Simulation summary

[hybrid DFT (HSE06)] ScTa3Zr2 (P-62m), on the lattice of ScHf3Zr2: density of states within about 0.2 eV of the Fermi energy = 0.924 states/eV per atom
[HISS+SOC] Ta3Ru4Cu (Pmmm), +4.5% uniaxial strain along [001], other dimensions held: density of states within about 0.2 eV of the Fermi energy = 0.075 states/eV per atom, ΔE vs. the undeformed cell = 36.75 meV per atom, tension-positive uniaxial stress = 16.84 GPa
[DFT (r2SCAN)] Mo3W (Pm-3n), on the lattice of Ta3W (remark: doubtful): density of states within about 0.2 eV of the Fermi energy = 0.476 states/eV per atom
[optPBE-vdW] W3Ge (P4/mmm): density of states within about 0.2 eV of the Fermi energy = 0.838 states/eV per atom, average Fermi velocity = 4.431 10⁵ m/s
[HISS] ZrCoNiSi2 (I-4m2), +2% strain along [001], no Poisson relaxation: density of states within about 0.2 eV of the Fermi energy = 0.225 states/eV per atom, spin polarization P close to the Fermi level = 14.70 %, maximum local spin moment = 1.649 Bohr magnetons, ΔE vs. the undeformed cell = 4.710 meV per atom, tension-positive uniaxial stress = 5.503 GPa
[hybrid DFT (HSE06)] MgZrZn6 (P4/mmm): density of states within about 0.2 eV of the Fermi energy = 0.466 states/eV per atom
[WC] CuSbS (C2/m), at 3 GPa: density of states within about 0.2 eV of the Fermi energy = 0.625 states/eV per atom
[HISS] Mg2Cu3Bi (R-3m): density of states within about 0.2 eV of the Fermi energy = 0.275 states/eV per atom
[DFT (LDA)] ScPt2Zn (I4/mmm): density of states within about 0.2 eV of the Fermi energy = 0.281 states/eV per atom, average Fermi velocity = 7.518 10⁵ m/s
[SCAN] Zr2CrAu (Fm-3m), in the Zr2MoAu lattice: density of states within about 0.2 eV of the Fermi energy = 0.916 states/eV per atom, average Fermi velocity = 3.479 10⁵ m/s, spin polarization P close to the Fermi level = -21.41 %, maximum local spin moment = 3.200 Bohr magnetons
[r2SCAN+SOC] CaPtGe (Imm2), at 4.5 GPa: density of states within about 0.2 eV of the Fermi energy = 0.322 states/eV per atom
[hybrid DFT (HSE06)] YPt2Zn (I4/mmm): density of states within about 0.2 eV of the Fermi energy = 0.271 states/eV per atom, average Fermi velocity = 8.437 10⁵ m/s
[DFT (r2SCAN)] Hf4C (Pm-3m) (remark: doubtful): density of states within about 0.2 eV of the Fermi energy = 1.206 states/eV per atom
[DFT (PBEsol)] A15 V3Pb (Pm-3n): density of states within about 0.2 eV of the Fermi energy = 1.498 states/eV per atom
[hybrid DFT (HSE06)] YScGe (P4/nmm): density of states within about 0.2 eV of the Fermi energy = 0.446 states/eV per atom, Voigt–Reuss–Hill shear modulus = 60.50 GPa, polycrystalline Young's modulus (Hill) = 144.2 GPa, C11 = 139.2 GPa, C12 = 53.87 GPa, C13 = 34.36 GPa
[AM05] GeTe3 (P4/mmm) (remark: doubtful: the k-mesh, or the interpolation on it, may be too coarse): density of states within about 0.2 eV of the Fermi energy = 0.382 states/eV per atom, average Fermi velocity = 11.66 10⁵ m/s